Q: What does DFT-HSE06 give for Si on Ga's site in InGaO3 in R-3?
A: The donor level (+1/0) above E$_{v}$ is 3.40 eV and the donor level (+1/0) below E$_{c}$ is 0.02 eV.

Task: estimate the DD-RSH-CAM result for a missing Rb atom ($\mathrm{v_{Rb}}$) in monoclinic ThSrRb$_{2}$S$_{4}$ in P2/m, no. 10 (1a (0, 0, 0)) (remark: further charges may be stable).
Answer: transition level (+1/-1) above E$_{v}$ 0.72 eV and transition level (+1/-1) below E$_{c}$ 3.32 eV